Calculated properties

1. LaAl$_{3}$ (Pm-3m, no. 221): r²SCAN density 4.17 g/cm³, crystal binding energy relative to isolated atoms 3.97 eV per atom, electronic DOS g(E$_{F}$) 0.37 per eV per atom [observed: LaAl3 (P63/mmc): density = 4.12 g/cm³ (X-ray density)]
2. VO$_{2}$(M): r²SCANh net spin moment 0.00 μ_B/atom
3. LaMoN3 (Cmc21): r²SCAN+D4 net spin moment 0.00 μ_B/atom
4. VTeS (P21/m): r²SCAN (remark: the magnetic order is undecided) maximum local magnetic moment 1.37 Bohr magnetons, saturation magnetisation μ_0M_s 0.00 T, unsigned degree of spin polarisation at E$_{F}$ 0.0 %, energetic preference for ferromagnetism over the lowest-lying alternative ordering -1 meV per magnetic atom
5. K$_{4}$HgAs$_{2}$ (R-3m, no. 166): GGA-PBE density 3.06 g/cm³, energy relative to competing phases -76 meV atom⁻¹, crystal binding energy relative to isolated atoms 1.82 eV per atom
6. RbLaS2 (R-3m): r²SCAN density 3.88 g/cm³, energy relative to competing phases -156 meV atom⁻¹, crystal binding energy relative to isolated atoms 4.83 eV per atom
7. K4Na2Al2H11 (P4mm): r²SCAN ΔH$_{f}$ -0.30 eV per atom
8. CaIrO3-type Mn$_{2}$O$_{3}$: r²SCAN+U+rVV10 calculated minimum direct energy gap 0.44 eV [observed: Mn2O3 (ζ, perovskite, P-1): band gap = 0.45 eV (direct)]
9. KAg$_{2}$ZrF$_{8}$ (P-1, no. 2): r²SCAN (remark: the magnetic order is undecided) net spin moment 0.08 μ_B/atom
10. Nb$_{4}$NiB$_{4}$ (Immm, no. 71): GGA-PBE ΔH$_{f}$ -0.69 eV per atom
11. LiNb2Se4 (P-3m1): r²SCAN+rVV10 density 6.12 g/cm³, crystal binding energy relative to isolated atoms 4.86 eV per atom, electronic DOS g(E$_{F}$) 0.49 per eV per atom
12. Ba$_{5}$PdCdPb (Fmmm, no. 69): r²SCAN volume 41.2 Å³ per atom
13. orthorhombic VCrAs₂ (vanadium chromium arsenide) (Pmn2₁): GGA-PBEsol net spin moment 0.00 μ_B/atom
14. Zr$_{2}$Al$_{4}$C$_{5}$ (R-3m, no. 166): r²SCAN density 4.40 g/cm³, energy relative to competing phases 28 meV atom⁻¹, crystal binding energy relative to isolated atoms 6.31 eV per atom, electronic DOS g(E$_{F}$) 0.17 per eV per atom
15. La$_{3}$Co$_{2}$Sb$_{3}$O$_{14}$ (R-3m, no. 166): r²SCAN+U (remark: the magnetic order is undecided) maximum local magnetic moment 2.65 Bohr magnetons, saturation magnetisation μ_0M_s 0.00 T, energetic preference for ferromagnetism over the lowest-lying alternative ordering 0.0 meV per magnetic atom
16. Sc$_{2}$(SO$_{4}$)$_{3}$ (R32, no. 155): GGA-PBE calculated band-gap energy 4.29 eV